1. Ba-Ir-Ag-Au compound Ba₈IrAg₂Au in P2/m: r2SCAN Ba 5d partial density of states at the Fermi level per eV per Ba atom 0.66, Ir 5d partial density of states at the Fermi level per eV per Ir atom 0.11, Ag 4d partial density of states at the Fermi level per eV per Ag atom 0.015, Au 5d partial density of states at the Fermi level per eV per Au atom 0.019